Calculated properties

| Crystal | Symmetry | System | Functional | Remark | Transition level above valence band (+2/+1) [eV] | Transition level below conduction band (+2/+1) [eV] | Transition level above valence band (+1/0) [eV] | Transition level below conduction band (+1/0) [eV] |
|---|---|---|---|---|---|---|---|---|
| trigonal Ag2ScInO4 | P-3m1, trigonal | In antisite on the Ag site (InAg) | r2SCAN with HSE06 band edges | further charges may be stable | 1.07 | 1.11 | 1.45 | 0.73 |